Computed values

| compound | symmetry | system | theory | result | measured |
|---|---|---|---|---|---|
| Ga3AlPAs3 | Amm2, orthorhombic | +1.6% uniaxial deformation along [010] | PBE | a-axis lattice constant 4.021 Å; lattice parameter b 8.168 Å; unit-cell parameter c 11.28 Å; calculated density 4.410 g/cc; average nearest-neighbour interatomic distance 2.446 Å; shortest Al–neighbor distance in the first coordination shell 2.459 Å | - |
| NiSnBr6 | R3, rhombohedral | - | rev-vdW-DF2 | a-axis lattice constant 6.513 Å; unit-cell parameter c 18.47 Å; calculated density 4.823 g/cc; average nearest-neighbour interatomic distance 2.555 Å | - |
| GeSi5N8 | Pm, monoclinic | -0.75% uniaxial deformation along [001] | PBE | a-axis lattice constant 7.722 Å; lattice parameter b 2.958 Å; unit-cell parameter c 7.683 Å; calculated density 3.535 g/cc; average nearest-neighbour interatomic distance 1.747 Å; shortest Ge–neighbor distance in the first coordination shell 1.809 Å | - |
| Mg2SSe | P-4m2 | +1% uniaxial strain along [110] | PBEsol | a-axis lattice constant 4.110 Å; unit-cell parameter c 5.757 Å; calculated density 2.726 g/cc; average nearest-neighbour interatomic distance 2.488 Å; shortest S–neighbor distance in the first coordination shell 2.466 Å; maximum distance from S to its first-shell neighbors 2.466 Å | - |
| TiNb2CN2 | P-3m1 | - | PBEsol | a-axis lattice constant 3.076 Å; unit-cell parameter c 7.540 Å; calculated density 7.356 g/cc; average nearest-neighbour interatomic distance 2.154 Å | - |
| lanthanum orthotantalate (LaTaO4) | I-4m2, tetragonal | - | PBEsol | a-axis lattice constant 4.020 Å; unit-cell parameter c 11.89 Å; calculated density 6.632 g/cc; average nearest-neighbour interatomic distance 2.034 Å; shortest O–neighbor distance in the first coordination shell 1.971 Å; maximum distance from O to its first-shell neighbors 2.023 Å | - |
| 4H-carborundum | - | at a pressure of 2 GPa | PBEsol | a-axis lattice constant 3.069 Å; unit-cell parameter c 10.04 Å; calculated density 3.252 g/cc; average nearest-neighbour interatomic distance 1.879 Å; shortest C–neighbor distance in the first coordination shell 1.878 Å; maximum distance from C to its first-shell neighbors 1.889 Å | SiC (4-layer polytype, P63mc) at ambient pressure: density 3.21 g/cm³ (ceramic, sintered, mixed 4H/6H, powder with 0.6 wt% O); SiC (4H, P63mc) at ambient pressure: a = 3.081, c = 10.085 Å |
| Zr2AlC MAX phase | P63/mmc | -1% biaxial strain in the (0001) plane | r2SCAN | a-axis lattice constant 3.285 Å; unit-cell parameter c 14.67 Å; calculated density 5.362 g/cc; average nearest-neighbour interatomic distance 2.477 Å; shortest Zr–neighbor distance in the first coordination shell 2.284 Å; maximum distance from Zr to its first-shell neighbors 2.284 Å | unstrained Zr2AlC (P63/mmc): a = 3.32, c = 14.56 Å, density 5.3 g/cm³ (theoretical density from lattice parameters) |
| Cu4MgPb | P-6m2, hexagonal | at a pressure of 10 GPa | PBEsol | a-axis lattice constant 4.306 Å; unit-cell parameter c 5.156 Å; calculated density 9.740 g/cc; average nearest-neighbour interatomic distance 2.469 Å; average distance from the Cu site to its first coordination shell 2.728 Å | - |
| Ti3Mo2N5 | R-3m | - | PBEsol | a-axis lattice constant 2.974 Å; unit-cell parameter c 37.24 Å; calculated density 7.082 g/cc; average nearest-neighbour interatomic distance 2.102 Å | - |
| Au2In | P6_3/mmc, hexagonal | - | r2SCAN | a-axis lattice constant 4.801 Å; unit-cell parameter c 5.751 Å; calculated density 14.72 g/cc; average nearest-neighbour interatomic distance 2.806 Å | - |
| K5SrCaP3 | I-4m2, tetragonal | - | PBE | a-axis lattice constant 5.257 Å; unit-cell parameter c 24.02 Å; calculated density 2.082 g/cc; average nearest-neighbour interatomic distance 3.278 Å | - |